DFT results

DFT-PBEsol predicts that Ga at the Sn position (Ga_Sn) in LiPdScSn in F-43m, #216 (on 1 of 8 sublattice sites) has a computed largest energy gap near the Fermi level of 0.465 eV and a computed occupied-unoccupied gap of 0.000 eV.
HSEsol predicts that Ge₂Ni₅S₈Sb in I-4m2, #119 (long dopant–dopant distance) (remark: doubtful: it includes the strain energy of another functional's geometry) has an E_int of the pair (< 0 for attraction) of -0.202 eV.
SevenNet-0 (machine-learned potential) predicts that a neutral Pd-site vacancy (v_Pd) (site 1 of 4) in BiPd₉V₂ in P4/mmm, #123 (24-site supercell, all Δμ = 0 relative to the elemental phases) has an E_form of 0.4 eV.
DFT-r2SCAN gives Cl at the Te position (Cl_Te) (site 3 of 4) in BeTe₄Zn₃ in P3m1, #156 (on 1 of 16 sublattice sites) an a of 4.225 Å, a cell parameter along the c axis of 13.98 Å, a mean dopant-site bond length (CN = 4) of 2.607 Å and a relative variation of the volume per atom of -0.351 %.